PBEsol on r2SCAN geometries run on Ru (P63/mmc), Ti on Ru's site (remark: not checked against measurements) finished: solution energy of Ti relative to bulk Ti = -1.06 eV
dielectric-dependent r2SCAN hybrid on r2SCAN geometries run on SiC (P6₃mc), Ti_Si at the Si core of the vacancy-type Frank partial dislocation, 4H polytype, b = 1/4[0001], u = ⟨11-20⟩, stacking-fault plane (0001), lowest-energy core model found, linear defect density 1 per 12.3 Å (remark: the same calculation in r2SCAN missed its lab check in Si; the clean core has a lower form, which was corrected for) finished: binding energy to the dislocation in charge state 0 (positive = attractive) = 1.08 eV
HSE06 on r2SCAN geometries run on amorphous indium zinc oxide with an atomic In:Zn ratio of 1:1, O atom (bonded to 2 In and 2 Zn; 2.67 Å from the defect) at an O vacancy holding two H (charge 0; as two H on metals; the missing O was bonded to 2 In and 1 Zn; nearest metals Zn at 1.9 Å, In at 2.0 Å, In at 2.1 Å, In at 3.1 Å and In at 3.4 Å) (remark: such values missed their lab check; a learned potential made the glass; includes a lasting rearrangement of the glass) finished: ¹⁷O quadrupole coupling C_Q (eQV_zz/h) = 1.21 MHz
r2SCAN on r2SCAN+rVV10 geometries run on bare monoclinic HfO2(-111), N atom (in C2H6N; bonded to 2 C, and to Hf of the surface) of reacted SiMe2(NMe2)2 (split into C4H12NSi (on Hf and O) and C2H6N (on Hf)), coverage 0.76 per nm² (remark: other products may be lower) finished: ground-state QTAIM charge of N = -1.25 e, Bader atomic charge q(N) in the core-hole final state, hole charge counted = -1.20 e, change in adsorbate Bader electron population from the ground state to the core-hole state (overestimates electron transfer) = 0.29
harmonic transition-state theory on optB88-vdW//rev-vdW-DF2 run on cyclo[CH(SiI₃)CHCHCHCH]* → cyclo[CH(SiI₂)CHCHCHCH]* + I* on Ni/Si-terminated NiSi(111) (remark: the same calculation in rev-vdW-DF2 missed its lab check on barriers) finished: log10 of the forward rate constant in s⁻¹ at 200 °C = 8.7, log10 of the forward rate constant in s⁻¹ at 300 °C = 9.4, log10 of the forward rate constant in s⁻¹ at 400 °C = 9.8, log10 of the reverse rate coefficient in s⁻¹ per surface site at 300 °C, for unit coverages of the reacting species = -3.4, log10 of the reaction probability per gas-surface collision at 300 °C = 0.0
scalar-relativistic r2SCAN run on pair of neutral Zn and Rh atoms in vacuum, spin-polarized (unrestricted), lowest state found finished: number of unpaired electrons (nα − nβ) at r = 1.3 Å = 1, number of unpaired electrons (nα − nβ) at r = 1.4 Å = 1, number of unpaired electrons (nα − nβ) at r = 1.5 Å = 1, number of unpaired electrons (nα − nβ) at r = 1.6 Å = 1, number of unpaired electrons (nα − nβ) at r = 1.8 Å = 1, number of unpaired electrons (nα − nβ) at r = 2 Å = 1
HSE06 on r2SCAN+rVV10 geometries run on zinc blende AlN with In on 4.17% of the cation sites, stress-free, one quasi-random Al46In2N48 cell (remark: not checked against measurements) finished: valence band top measured from that of the wurtzite phase, using anion alignment = -0.12 eV, lowest unoccupied level relative to that of the wurtzite phase, aligned at the anions = -0.81 eV
r2SCAN on HSE06 geometries run on Si₂N₂O (Cmc2₁), vacancy-Al pair (V_{O}–Al_{Si}), charge 0, spin 1/2, about C1 symmetry, nucleus: N with 3 Si at 1.71 to 1.74 Å, 1.71 Å from the atom with the most spin, the 2nd highest in isotropic coupling's size of 3 such (remark: this charge is never the stable one; in a test radical the isotropic part was over 25% off the all-electron value) finished: isotropic hyperfine parameter A_iso of ¹⁴N = 20.4 MHz, dipolar hyperfine coupling T of ¹⁴N (A∥ = A_iso + 2T) = 4.14 MHz
r²SCAN run on amorphous indium gallium zinc oxide with an atomic ratio of In:Ga:Zn = 2:1:2, 12 O atoms (those within 4 Å of the defect) at an O vacancy (charge +2; the missing O was bonded to 1 In and 2 Ga; nearest metals Ga at 2.6 Å, In at 2.7 Å, Ga at 2.8 Å, Zn at 3.3 Å and Ga at 3.3 Å) (remark: not checked against measurements; a learned potential made the glass; without the cell's charged background, about 0.2 eV higher per unit of positive charge) finished: mean initial-state O 1s core-level shift (CLS) in binding energy vs. the same atoms without the defect = 0.07 eV
rev-vdW-DF2//r2SCAN+rVV10 run on hydroxylated m-ZrO₂(-111) with 4.5 bridging OH/nm², reaction O-H* + Ru(tmm)(CO)3 → O-Ru(CO)3(tmm·H)* (Ru(tmm)(CO)3 = tricarbonyl(trimethylenemethane)ruthenium) at a full inhibitor layer of butylphosphonic acid (bound by BuPO3H2 + OH* → PC4H10O3* + H2O; 4.5 per nm²), 1.33 nm² supercell (remark: not checked against measurements; a structure isn't fully relaxed; from a constrained structure, not a true saddle; other bonds change too; the reference layer relaxed to a lower form) finished: transition-state energy relative to the separated reactants = 6.89 eV, activation barrier from the adsorbed state = 7.40 eV, change in transition-state energy due to the inhibitor (inhibited − uninhibited, most favorable site on each) = 6.50 eV
ωB97M-V/SMD//B3LYP-D4 run on fifth transition state in the aqueous cleavage of the Si-Sn bond of Si(OH)3-SnH3 (a cluster model of SiGeSn) by water, 3 further explicit waters, in pure water, associative path; at this point: H transfer finished: charge of the central Si in Knizia's intrinsic atomic orbital scheme = 1.96 e, IAO atomic charge on the departing Sn atom = 0.15 e
ωB97M-V/SMD//B3LYP-D4 run on aqueous oxidation of the Si-C bond of Si(OSiH3)3-CH3 (a cluster model of a low-k organosilicate) by HO2⁻, 3 more waters included explicitly, 1 mol dm⁻³ etchant, oxidation proceeds stepwise (remark: this method missed its lab check; probably too high, as this functional overestimates saddles with a long O-O bond) finished: gas-phase electronic energy component of the Gibbs free energy of activation at 25 °C = -5.0 kJ/mol, implicit solvation contribution to the free energy barrier at 25 °C = 64.0 kJ/mol, zero-point vibrational energy (ZPVE) contribution to the Gibbs energy of activation at 25 °C = 6.3 kJ/mol, thermal enthalpy part of the Gibbs energy barrier at 25 °C = -0.3 kJ/mol, −TΔ‡S (25 °C) = 55.8 kJ/mol